Computed values

[PBEsol ΔSCF on r2SCAN+rVV10 geometries] bare Al(111), Cl atom (in Cl3MoO; bonded to Mo, and to Al of the surface; one of 3 alike) of the adsorbed product of the step MoOCl4 → MoOCl3* + Cl*, coverage 0.91 per nm² (remark: not checked against measurements; the product may have lower forms): Cl 2p3/2 binding energy shift relative to Cl bonded to Mo in gas-phase MoOCl4 (work function of the adsorbate-free surface added) = -2.74 eV
[r2SCAN + harmonic transition-state theory] SiO2 on Si0.75Ge0.25(001) strained to the silicon lattice, Si dangling bond (backed by two Si and one Ge, a centre of the Pb family) near the interface, 0.9 Å into the Si0.75Ge0.25 from interface 1, total charge 0, reaction: Si-H + HCl → Si-Cl + H2 (remark: one path at one site in one model; only H's modes are counted; no tunnelling; not checked against measurements): hydrogen-to-deuterium isotope effect on the forward reaction rate at 125 °C = 2.1, hydrogen-to-deuterium isotope effect on the forward reaction rate at 400 °C = 1.7, kr,H/kr,D at 125 °C = 2.0, kr,H/kr,D at 400 °C = 1.9
[ωB97M-V/C-PCM//B3LYP-D4 with no outer waters and a literature proton hydration energy] the aqueous half-reaction [Co(CH2N5)(H2O)5]²⁺ + e⁻ ⇌ [Co(CH2N5)(H2O)5]⁺, ligand, in any protonation state: 5-aminotetrazolate (remark: the same calculation in ωB97M-V/SMD missed its lab check; a ligand is largely a radical, so the oxidation state is only formal): standard reduction potential vs. SHE = 1.81 V
[rev-vdW-DF2] Nb(CH3O)4 on Si-terminated NbSi2(10-12) (remark: this method missed its lab check; some starts fell apart, so it may be short-lived): energy of formation from Nb(s), CH4(g), H2O(g) and H2(g) = -0.20 eV